{"compound": "a-SiO2 (4.1 OH/nm²)", "system": "reaction O-H* + Mo(cht)(CO)3 → O-Mo(CO)3(cht·H)* (Mo(cht)(CO)3 = tricarbonyl(cycloheptatriene)molybdenum) at a full inhibitor layer of bis(dimethylamino)dimethylsilane (bound by SiMe2(NMe2)2 + H* → SiC4H12N* + C2H7N; 2.1 per nm²), less one molecule per cell,, 1.45 nm² cell, gas at 10 Pa", "method": "transition-state theory on r²SCAN+rVV10", "remark": "not checked against measurements; a lower path may exist; one patch of a glass that a learned potential made; the product can fall back, so it assumes a further step that takes 1 s; the reference layer relaxed to a lower form; the slab has a lower form; with estimated vibrations", "log10(r_net / s⁻¹) per site at 150 °C, competing reactions neglected": -13.1, "log10(r_net / s⁻¹) per site at 250 °C, competing reactions neglected": -13.3, "log10(r_net / s⁻¹) per site at 350 °C, competing reactions neglected": -13.5}
{"compound": "amorphous Si3N4 surface with 4.3 NH2 nm⁻² and 4.3 NH nm⁻²", "system": "reaction [C4H7O2]* + HfCl4 → Cl* + [C4H7O2]HfCl3 at a full inhibitor layer of butanoic acid (bound by nPrCOOH + NH2* → C4H7O2* + NH3; 4.3 per nm²), 1.16 nm² cell, gas at 10 Pa", "method": "transition-state theory on rev-vdW-DF2//r²SCAN+rVV10", "remark": "not checked against measurements; a higher saddle may lie on the way; an unconfirmed saddle; its edge-sharing tetrahedra may be unusually reactive; one patch of a glass that a learned potential made; the separated products may be too high; the slab has a lower form; with estimated vibrations", "log10(r_net / s⁻¹) per site at 150 °C, competing reactions neglected": -25.2, "log10(r_net / s⁻¹) per site at 250 °C, competing reactions neglected": -20.7, "log10(r_net / s⁻¹) per site at 350 °C, competing reactions neglected": -17.7}